Computed values

r²SCAN+rVV10 predicts that the etch step (*N)2(*NH)Si(OH) + HF(g) → (*N)2SiF(OH)···*NH2 (HF adding across the Si-N back bond (to *NH), with a neighbouring group of the surface as the proton's relay) on β-Si3N4(0001) with 6.0 OH and 6.0 NH per nm² (1.50 nm² cell) (remark: the surface is metastable, as it has a lower form) has a change in the cell's outward dipole (with the products adsorbed, from the surface before the step) of 0.25 e Å.